substitutional S replacing one N atom at a depth of 4.8 Å beneath the N-terminated ε-TaN(10-11) surface; rev-vdW-DF2 (remark: this method missed its lab check on pure metals); substitution energy (S taken from gaseous H2S minus H2, N returned to gaseous NH3 minus 3/2 H2) 2.78 eV
Ru(10-11) with one Ru atom 0.3 Å below the surface replaced by F, F moves off-site on relaxation; BEEF-vdW on rescaled rev-vdW-DF2 geometries (remark: the same calculation in rev-vdW-DF2 missed its lab check on pure metals); reaction energy for substituting F for Ru, consuming HF(g) and yielding ½ H2(g) and Ru(s) 0.44 eV; segregation energy ΔE_seg referenced to a like site 4.4 Å beneath the surface (negative values favour this site) -3.94 eV
Ir_Rh defect 0.2 Å beneath the Al/Rh-terminated (110) surface of RhAl; rev-vdW-DF2 (remark: this method missed its lab check on pure metals); energy to replace one rhodium atom with iridium using the elemental solids as reservoirs 0.25 eV
indium incorporated at one Sc lattice site 4.8 Å beneath the ScSi(010) surface (Sc-terminated), lattice constants c < a < b; RPBE on rescaled rev-vdW-DF2 geometries (remark: the same calculation in rev-vdW-DF2 missed its lab check on pure metals); substitution energy E_sub with InH3 gas minus 3/2 H2 as the In reservoir and solid Sc as the Sc reservoir 1.06 eV
As_Ti defect 3.1 Å beneath the Si/Ti-terminated (210) surface of TiSi, lattice constants b < c < a, As shifts off the site in the relaxed structure; BEEF-vdW on rescaled rev-vdW-DF2 geometries (remark: the same calculation in rev-vdW-DF2 missed its lab check on pure metals); substitution energy E_sub with AsH3 gas minus 3/2 H2 as the As reservoir and solid Ti as the Ti reservoir 2.73 eV; segregation energy ΔE_seg referenced to a like site 5.1 Å beneath the surface (negative values favour this site) -0.54 eV
Ta(110) with one Ta atom 2.2 Å below the surface replaced by Ir; BEEF-vdW on rescaled rev-vdW-DF2 geometries (remark: the same calculation in rev-vdW-DF2 missed its lab check on pure metals); energy to replace one tantalum atom with iridium using the elemental solids as reservoirs -1.35 eV; segregation energy ΔE_seg referenced to a like site 4.6 Å beneath the surface (negative values favour this site) 0.48 eV
Zr in place of one Mo atom 1.2 Å below the Si-terminated hexagonal MoSi2(10-11) surface; BEEF-vdW on rescaled rev-vdW-DF2 geometries (remark: the same calculation in rev-vdW-DF2 missed its lab check on pure metals); energy to replace one molybdenum atom with zirconium using the elemental solids as reservoirs -0.37 eV; segregation energy ΔE_seg referenced to a like site 4.6 Å beneath the surface (negative values favour this site) -0.63 eV
substitutional boron on an hafnium site in a-Hf41Si11N48, mean across local environments, one per site; DFT (r2SCAN) (remark: not checked against measurements; a learned potential made the glass); E_f of the substitutional defect relative to bulk B and bulk Hf 3.04 eV
substitutional palladium on an ruthenium site in a-Ru46W28N26, mean across local environments, one per site; DFT (r2SCAN) (remark: not checked against measurements; a learned potential made the glass; only 2 sites gave a value); E_f of the substitutional defect relative to bulk Pd and bulk Ru 0.49 eV
substitutional sodium on an copper site in a-Cu50Zr50, mean across local environments, one per site; DFT (r2SCAN) (remark: not checked against measurements; a learned potential made the glass); E_f of the substitutional defect relative to bulk Na and bulk Cu 2.59 eV
H substituting for one Si atom in the first atomic plane of the Si-terminated (011) surface of RhSi in the MnP-type structure, lattice parameters b < a < c, off-centre H in the vacancy, with vacancy formation; rev-vdW-DF2 (remark: this method missed its lab check on pure metals); substitutional formation energy of H on the Si site relative to ½ H2(g) and bulk Si 1.59 eV; segregation energy ΔE_seg referenced to a like site 4.2 Å beneath the surface (negative values favour this site) -0.99 eV
Y on Ni's site in amorphous Ni50Zr50, mean over sites; RPBE on r²SCAN geometries (remark: not checked against measurements; a learned potential made the glass; only 2 sites gave a value); E_f of the substitutional defect relative to bulk Y and bulk Ni 2.31 eV
B substituting for one Ni atom at a depth of 4.3 Å in Al-terminated NiAl(100); rev-vdW-DF2 (remark: this method missed its lab check on pure metals; the clean slab may be magnetic); E_sub (B from BH3(g) − 3/2 H2(g), Ni to FM bulk Ni) 1.76 eV
Ag incorporated at one Ru lattice site in the surface plane of RuAl(110) with mixed Al–Ru termination; BEEF-vdW on rescaled rev-vdW-DF2 geometries (remark: the same calculation in rev-vdW-DF2 missed its lab check on pure metals); energy to replace one ruthenium atom with silver using the elemental solids as reservoirs -0.26 eV; segregation energy ΔE_seg referenced to a like site 4.2 Å beneath the surface (negative values favour this site) -1.11 eV
Re on Ta's site in amorphous Ta39Al14N47, mean over sites; PBEsol on r²SCAN geometries (remark: not checked against measurements; a learned potential made the glass); E_f of the substitutional defect relative to bulk Re and bulk Ta 2.20 eV
I in place of one Ni atom 5.2 Å below the ferromagnetic Ni(100) surface; rev-vdW-DF2 (remark: this method missed its lab check on pure metals); substitution energy with I referenced to HI(g) − ½ H2(g) and Ni to ferromagnetic bulk Ni 2.05 eV
Rh_W defect 3.1 Å beneath the Si-terminated surface of tetragonal WSi2(112); rev-vdW-DF2 (remark: this method missed its lab check on pure metals); energy to replace one tungsten atom with rhodium using the elemental solids as reservoirs -0.25 eV; segregation energy ΔE_seg referenced to a like site 5.1 Å beneath the surface (negative values favour this site) -0.31 eV
Pd substituting for one Ta atom at a depth of 4.2 Å in Si-terminated TaSi2(10-12); rev-vdW-DF2 (remark: this method missed its lab check on pure metals); energy to replace one tantalum atom with palladium using the elemental solids as reservoirs 1.82 eV
Sn_Ti defect 1.1 Å beneath the Si/Ti-terminated (0001) surface of Ti5Si3; r²SCAN+rVV10 on rescaled rev-vdW-DF2 geometries (remark: the same calculation in rev-vdW-DF2 missed its lab check on pure metals; the slab may have a lower magnetic state; metastable, as a structure with a displaced host atom lies over 1 eV lower); E_sub (Sn replacing Ti, solid α-Sn and solid Ti references) 2.33 eV; segregation energy ΔE_seg referenced to a like site 3.8 Å beneath the surface (negative values favour this site) -0.56 eV
Ag in place of one Ti atom 4.2 Å below the Si-terminated C49-TiSi2(021) surface, axes a < c < b; rev-vdW-DF2 (remark: this method missed its lab check on pure metals; the real surface would probably be partly covered by its own adatoms); energy to replace one titanium atom with silver using the elemental solids as reservoirs 4.30 eV; segregation energy ΔE_seg referenced to a like site 4.5 Å beneath the surface (negative values favour this site) 0.18 eV
Zn on one N site 2.1 Å below the TiN(100) surface; RPBE on rescaled rev-vdW-DF2 geometries (remark: the same calculation in rev-vdW-DF2 missed its lab check on pure metals); substitution energy of Zn for N, Zn from solid Zn, N returned to gaseous NH3 minus 3/2 H2 5.72 eV; segregation energy ΔE_seg referenced to a like site 4.3 Å beneath the surface (negative values favour this site) -0.06 eV
Ni/Si-terminated NiSi(010) with one Ni atom 3.3 Å below the surface replaced by Nb, axis convention b < a < c; RPBE on rescaled rev-vdW-DF2 geometries (remark: the same calculation in rev-vdW-DF2 missed its lab check on pure metals); substitution energy of Nb for Ni relative to solid Nb and ferromagnetic bulk Ni 1.66 eV; segregation energy ΔE_seg referenced to a like site 5.0 Å beneath the surface (negative values favour this site) -0.16 eV
Sc in place of one Cu atom 2.5 Å below the Cu(110) surface; rev-vdW-DF2 (remark: this method missed its lab check on pure metals); energy to replace one copper atom with scandium using the elemental solids as reservoirs -0.47 eV; segregation energy ΔE_seg referenced to a like site 3.7 Å beneath the surface (negative values favour this site) -0.28 eV
Ge on W's site in amorphous W36Si14N50, mean over sites; PBEsol on r²SCAN geometries (remark: not checked against measurements; a learned potential made the glass; the glass settled further at some sites); E_f of the substitutional defect relative to bulk Ge and bulk W 0.93 eV